Calculated properties

Q: What does hybrid DFT (HSE06) give for monoclinic SrNi2Te3O8Cl2 in P21/c?
A: The calculated bandgap energy is 4.28 eV.

Q: What does r2SCAN shifted to the HSE06 gap give for A-site-ordered perovskite SrCu3Sn4O12?
A: The long-wavelength limit of the optical refractive index n_∞ is 2.04, the electronic contribution to the dielectric constant is 4.16, the index of refraction at 589 nm is 2.10, the V_d is 24, the direct-transition absorption onset at α = 1 × 10⁴ cm⁻¹ is 3.66 eV and the calculated energy difference ΔE (absorption onset minus band gap) is 0.57 eV.

Task: estimate the DFT (r2SCAN) result for tetragonal V3WMn2 in P4/mmm.
Answer: mean Bader effective charge Q_B of V 0.64 e, mean Bader effective charge Q_B of W -0.88 e and mean Bader effective charge Q_B of Mn -0.52 e

Q: What does DFT (r2SCAN) give for orthorhombic ZrAg3In in Cmcm?
A: The ρλ figure of merit along the worst transport axis is 35.2 ×10⁻¹⁶ Ω m².

Q: What does DFT (r2SCAN) give for monoclinic SrAu2Sn2 in P21/m?
A: The electric field gradient V_zz at Sr is 1.96 ×10²¹ V/m², the Sr quadrupolar asymmetry parameter η_Q is 0.18, the modulus of the strontium nuclear quadrupole coupling e²Qq/h is 14.5 MHz and the position of the highest-frequency peak in the strontium NQR spectrum is 2.41 MHz.

Task: estimate the DFT (r2SCAN) result for BaAlSn in P-6m2.
Answer: real part of the dielectric constant at a wavelength of 633 nm 9.7 and dielectric loss factor ε″ at 633 nm wavelength 16

Task: estimate the r2SCAN+rVV10 result for monoclinic K2InPuBr6 in P21/c.
Answer: splitting between the top valence band and the next same-spin band 0.00 eV and absolute VBM↑–VBM↓ separation 0.49 eV

Task: estimate the r2SCAN+rVV10 result for orthorhombic aluminum fluoride oxide (AlOF) in Pmmn.
Answer: hole DOS effective mass 3.5 m_e, valence-band effective DOS at 300 K 1.6e+20 cm^-3 and energy offset between the first and second valence bands 1.12 eV

Q: What does DFT (r2SCAN) give for YPt5Sb in P4/mmm?
A: The plasma energy ħω_p is 2.77 eV, the Fermi velocity v_F (rms) is 6.14 ×10⁵ m/s, the ρ_0 × λ is 44.0 ×10⁻¹⁶ Ω m², the ħω_p,min is 2.50 eV, the Drude plasma energy (maximum over directions) is 3.25 eV and the ρ × λ (best axis) is 33.8 ×10⁻¹⁶ Ω m².

Q: What does r2SCAN+rVV10 give for hexagonal BTe3O3F15 in P63/m?
A: The minimum B–O interatomic distance is 1.37 angstrom and the minimum Te–F interatomic distance is 1.84 angstrom.

Q: What does DFT (r2SCAN) give for trigonal SrLaPd2P2 in P-3m1?
A: The shear modulus is 42.7 GPa, the modulus of elasticity is 111 GPa, the Poisson's ratio ν is 0.30, the mass per unit volume is 6.43 g cm⁻³, the bulk modulus is 88.9 GPa and the A^U is 0.31.

Q: What does DFT (r2SCAN) give for monoclinic Fe5Pt6Zn in C2/m?
A: The NN Fe–Fe separation is 2.54 angstrom, the minimum Fe–Pt interatomic distance is 2.63 angstrom and the minimum Pt–Zn interatomic distance is 2.64 angstrom.

Task: estimate the DFT (r2SCAN) result for hexagonal Ti2MnFe3 in P63/mmc.
Answer: electric field gradient V_zz at Ti 0.55 ×10²¹ V/m², Ti quadrupolar asymmetry parameter η_Q 0.00, modulus of the titanium nuclear quadrupole coupling e²Qq/h 3.31 MHz, position of the highest-frequency peak in the titanium NQR spectrum 0.709 MHz, electric field gradient V_zz at Mn -4.92 ×10²¹ V/m² and Mn quadrupolar asymmetry parameter η_Q 0.00

Task: estimate the DFT (r2SCAN) result for orthorhombic TiVB4 in Immm.
Answer: shear modulus 263 GPa, modulus of elasticity 599 GPa, Poisson's ratio ν 0.14, mass per unit volume 4.84 g cm⁻³, bulk modulus 274 GPa and A^U 0.14

Task: estimate the DFT (r2SCAN) result for orthorhombic Ba4NiGa3 in Pmm2.
Answer: minimum Ni–Ga interatomic distance 2.34 angstrom, NN Ga–Ga separation 2.53 angstrom, minimum Ba–Ni interatomic distance 3.16 angstrom and minimum Ba–Ga interatomic distance 3.26 angstrom

Task: estimate the DFT (r2SCAN) result for tetragonal RhPd9Pt2 in P4/mmm.
Answer: plasma energy ħω_p 5.91 eV, Fermi velocity v_F (rms) 3.87 ×10⁵ m/s, ρ_0 × λ 6.83 ×10⁻¹⁶ Ω m², ħω_p,min 5.66 eV, Drude plasma energy (maximum over directions) 6.04 eV and ρ × λ (best axis) 6.54 ×10⁻¹⁶ Ω m²

Q: What does r2SCAN+rVV10 shifted to the HSE06 gap give for U(C2O4)2·2H2O in C2/c?
A: The direct-transition absorption onset at α = 1 × 10⁴ cm⁻¹ is 3.17 eV, the calculated energy difference ΔE (absorption onset minus band gap) is 0.01 eV, the direct-transition absorption onset at α = 10 × 10⁴ cm⁻¹ is 5.81 eV, the α_direct at λ = 589 nm is 0.00 per μm and the photovoltaic efficiency limit of a 0.5 μm film from direct optical transitions is 2.1 %.

Q: What does DFT (r2SCAN) give for tetragonal La2Rh3PdAs4 in P-4m2?
A: The mean Bader basin volume V_Bader of La is 20.9 Å3, the mean Bader basin volume V_Bader of Rh is 18.4 Å3, the mean Bader basin volume V_Bader of Pd is 18.4 Å3 and the mean Bader basin volume V_Bader of As is 18.3 Å3.

Task: estimate the DFT (r2SCAN) result for tetragonal MgNb2Co2 in P4/mbm.
Answer: 450 nm reflectance 57 %, 550 nm reflectance 56 %, 633 nm reflectance 55 % and 650 nm reflectance 56 %

Q: What does r2SCAN+rVV10 give for monoclinic Na2TlIrCl8 in P2/m?
A: The 6s orbital population per Tl atom (occupied states) is 1.1, the Tl 6s-band center vs. VBM (occupied states) is -6.61 eV, the 6p orbital population per Tl atom (occupied states) is 1.2, the 5d orbital population per Ir atom (occupied states) is 7.3, the Ir 5d-band center vs. VBM (occupied states) is -2.55 eV and the 3p orbital population per Cl atom (occupied states) is 5.4.

Q: What does DFT (r2SCAN) give for hexagonal BaCdOS in P63mc?
A: The electron DOS effective mass is 0.29 m_e, the effective DOS N_c (T = 300 K) is 4e+18 cm^-3, the energy separation between the two lowest conduction bands is 0.44 eV, the effective mass of holes is 3.5 m_e, the hole DOS effective mass is 7.0 m_e and the valence-band effective DOS at 300 K is 4.6e+20 cm^-3.

Task: estimate the r2SCAN+U+rVV10 result for rhombohedral K3Na3MnBr8 in R-3m.
Answer: electric field gradient V_zz at K -1.38 ×10²¹ V/m², K quadrupolar asymmetry parameter η_Q 0.24, modulus of the potassium nuclear quadrupole coupling e²Qq/h 2.02 MHz, position of the highest-frequency peak in the potassium NQR spectrum 1.02 MHz, electric field gradient V_zz at Na 0.27 ×10²¹ V/m² and Na quadrupolar asymmetry parameter η_Q 0.32

Task: estimate the r2SCAN+U result for tetragonal BaGdNiFeO5 in P4mm.
Answer: minimum Fe–O interatomic distance 1.86 angstrom, minimum Ni–O interatomic distance 2.00 angstrom, minimum Gd–O interatomic distance 2.40 angstrom and minimum Ba–O interatomic distance 2.79 angstrom

Task: estimate the DFT (r2SCAN) result for CaMgPt in P-62m.
Answer: width of the hyperbolic frequency range 0.00 eV and average interband contribution to Im(ε) in the 800–2500 nm range 33